Computed values

1. SnSiO4 [Cmmm], (010) surface, 6.5 Å film: r2SCAN calculated smallest direct gap 2.394 eV
2. Ga5BAs6 [Pmm2], neutral Ga vacancy (site 3 of 3), relative to the pure elements, supercell of 24 atoms: PBEsol (remark: doubtful) formation energy 2.7 eV
3. Ge3Si3N8 [C2], substitutional In on the Si site (site 2 of 2), 1/6 substitution: LAK net spin moment of the cell 1 μB, largest spin moment on one atom 0.473 μB
4. NbWS2Se2 [Pm]: LDA (remark: doubtful: it includes the strain energy of another functional's geometry) formation energy -0.9 eV per atom
5. cesium tellurium iodide [Fm-3m], (111) face, film thickness 20.1 Å: PBEsol electron affinity 4.4 eV
6. SnSSe, substitutional As on the Se site in a sheet, 8.33% As substitution: PW91 (remark: doubtful) work function 6.0 eV
7. Ta2NbC3 [Immm], (001) surface, 4.7 Å film: r2SCAN surface energy 3.7 J/m²
8. Li2AgP [P6_3/mmc], (0001) face, film thickness 7.7 Å: PET-OMAD-S (machine-learned potential) surface energy 0.4 J/m²
9. VSeO4 [P2_1/c], substitutional Cl on the O site (next to 1 Se and 1 V), 6.25% Cl substitution: AM05+U net spin moment of the cell 5 μB, largest spin moment on one atom 1.460 μB
10. SrSnP, (001) film, about 9 Å thick (on the ordered crystal's own axes), with In for the outermost Sn: PBEsol electron affinity 4.6 eV
11. norsethite BaMgC2O6 [R-3m], (11-20) face, film thickness 5.0 Å: r2SCAN calculated smallest direct gap 4.687 eV
12. GaAl4As5 [I-4]: HSE06@PBE calculated band gap 2.1 eV
13. zinc silicon nitride [P3m1], substitutional Ag on the Zn site, 11.1% Ag substitution: PBE (remark: doubtful: the moment doesn't fit the electron count, so bands are partly filled on this k-mesh) calculated widest gap near the Fermi level 0.750 eV, calculated gap between filled and empty levels 0.000 eV
14. zirconium monobromide [R-3m]: PBE+D3(BJ) formation energy -1.2 eV per atom
15. Cs2LiInCl6 [Fm-3m]: PBEsol static dielectric constant 12
16. VReSi4 [C2/m], (100) face, film thickness 7.7 Å: LDA density of states within about 0.2 eV of the Fermi level 0.701 states/eV per atom